According to r²SCAN, Ba2PtZn7 in P-4m2 has a (ρλ)_max (worst transport axis) of 23.9 ×10⁻¹⁶ Ω m².
At the r²SCAN level, Mg2Pd5Pt in Pbam shows an absorptive part of the interband relative permittivity at 3 eV of 12 and an absorptive part of the interband relative permittivity at 5 eV of 5.0.
At the r2SCAN + SOC level, Fr2AgScF6 in Fm-3m shows a valence-band spin splitting of 0.00 meV, an α (VB spin splitting) of 0.00 eV Å, a conduction-band spin splitting of 0.00 meV and a spin-splitting strength α in the conduction band of 0.00 eV Å.
According to r2SCAN + SOC, BaPt4As6 in C2/c has a valence-band spin splitting of 0.00 meV, an α (VB spin splitting) of 0.00 eV Å, a conduction-band spin splitting of 0.00 meV and a spin-splitting strength α in the conduction band of 0.00 eV Å.
At the r2SCAN+U level, K4CuNi3F12 in Im-3m shows a volume of 12.9 A^3/atom.
According to r²SCAN, WTeO6 in P21/c has a mean Bader effective charge Q_B of W of 3.25 e, a mean Bader effective charge Q_B of Te of 3.64 e and a mean Bader effective charge Q_B of O of -1.15 e.
According to r²SCAN, Fe3RhSb8 in P2/m has a mean Bader effective charge Q_B of Fe of 0.09 e, a mean Bader effective charge Q_B of Rh of -0.56 e and a mean Bader effective charge Q_B of Sb of 0.04 e.
According to r2SCAN+U shifted to the HSE06 gap, Rb2SrMnF6 in Fm-3m has a RI (long-wavelength limit) of 1.46, a clamped-ion dielectric permittivity ε(∞) of 2.12, an optical constant n at 589 nm of 1.46, an Abbe number of 87, a direct absorption edge (α = 1 μm⁻¹) of 7.32 eV and a calculated E_onset − E_g of 2.67 eV.